Computed values

Tl₅Se₂I (space group No. 140), (101) facet, terminated by half a plane of Tl over Se, from the bulk band edges; r2SCAN+rVV10; E_vac − E_CBM: 3.21 eV
BaAl₂Sb₂O₇ (space group No. 155), (01-12) facet, terminated by SbO over O, from the bulk band edges; r²SCAN; E_vac − E_CBM: 2.35 eV